Calculated properties

polar orthorhombic (Pca21) HfO2 with Gd on 3.12% of the cation sites, Sc on 3.12% of the cation sites and compensating vacancies on 1.56% of the O sites, stress-free, one quasi-random Hf30GdScO63 cell, uniform polarization reversal with the polar and spacer layers swapping roles / HSE06 on r2SCAN+rVV10 geometries (remark: not checked against measurements; may be too low, as this method's own top may lie elsewhere; another path to the same state is lower) / ferroelectric switching energy barrier: 55.4 meV per formula unit
polar o-phase of HfO2 (Pca2₁), (001) film at +3% biaxial strain, uniform polarization reversal with oxygen crossing the cation planes, through Pbcm / LDA (remark: the same calculation in r2SCAN+rVV10 missed its lab check; real films switch at far lower fields) / ideal coercive field from the steepest point of the switching energy profile, forward: 15.9 MV/cm / Ec (intrinsic, max. path slope, backward): 15.9 MV/cm
bare Cu(111), reaction C2H5O* → C2H5* + O* at a full inhibitor layer of ethanol (bound by EtOH → C2H5O* + ½ H2; 4.7 per nm²), 1.48 nm² cell / rev-vdW-DF2//r2SCAN+rVV10 (remark: r2SCAN+rVV10 missed its lab check on layers' densities and losses; the products may lie far above their lowest places) / reaction energy with products adsorbed: 1.03 eV
bare α-quartz SiO2(0001), closed by siloxane bridges, etch step (*O)4Si + H2O(g) → (*O)3Si(OH) + *OH (H2O breaking the Si-O back bond), 1.44 nm² cell / transition-state theory on HSE06-D3(BJ)//r2SCAN+rVV10 with a ωB97M-V cluster correction (remark: r2SCAN+rVV10 missed its lab check on barriers; a higher saddle may lie on the way) / log10 of the forward rate per vacant site (s⁻¹) from the gas at a reactant partial pressure of 1 Torr and 25 °C: -38.5 / log10 of the forward rate per vacant site (s⁻¹) from the gas at a reactant partial pressure of 1 Torr and 250 °C: -21.4 / log10 of the forward rate per vacant site (s⁻¹) from the gas at a reactant partial pressure of 1 Torr and 600 °C: -12.2 / common logarithm of the rate coefficient in s⁻¹ for crossing the barrier from the adsorbed state at 25 °C: -32.7 / common logarithm of the rate coefficient in s⁻¹ for crossing the barrier from the adsorbed state at 250 °C: -14.8
orthorhombic Hf0.5Zr0.5O2 thin film between (111)-oriented TiN electrodes, with 5.6 additional oxygen atoms per square nanometer, O atom (bonded to 2 Zr at 2.05 to 2.10 Å and 1 Hf at 2.10 Å; 2.9 Å from the defect's centre; 3.6 Å into the orthorhombic Hf0.5Zr0.5O2 from the electrode's outer plane that the polarization points away from) at an O vacancy (1.3 Å outside the electrode's outer plane that the polarization points away from) in a stack / PBEsol ΔSCF on r2SCAN geometries (remark: atoms' shifts narrowly missed their lab check; one small model of the interface; the oxide has a head-to-head domain wall) / O 1s core-level shift (CLS) referenced to the same atom in the defect-free cell: -0.09 eV / O 1s core-level shift in the initial-state approximation, with respect to the same atom in the absence of the defect: 0.06 eV / final-state component of the O 1s CLS vs. the same atom in the defect-free cell: -0.15 eV
free pair of neutral strontium and tellurium atoms, lowest electronic state found, relative to the separate atoms / scalar-relativistic LDA (remark: not checked against measurements) / interaction energy at a separation of 2.2 Å: -0.539 eV / interaction energy at a separation of 2.4 Å: -2.569 eV / interaction energy at a separation of 2.6 Å: -3.373 eV
the gas-phase dissociative electron attachment e⁻ + SiMe2(NMe2) → SiMe2⁻ + NMe2 / ωB97M-V//ωB97X-D3(BJ) (remark: not checked against measurements) / thermochemical threshold Eth(0 K): 2.45 eV
Si, Se_Si-V_Si, charge -1, spin 1/2, about Cs symmetry, nucleus: Si with 4 Si at 2.36 to 2.40 Å, 4.12 Å from the atom with the most spin, mean of 2 alike / PBEsol on HSE06 geometries (remark: not a gapped ground state in this method; sensitive to the k-mesh; rough, as it's sensitive to the k-mesh; the isotropic part lacks core polarization) / isotropic ²⁹Si hyperfine parameter A_iso: -12.7 MHz / anisotropic HF interaction constant b for ²⁹Si (defined by A∥ = a + 2b): -2.05 MHz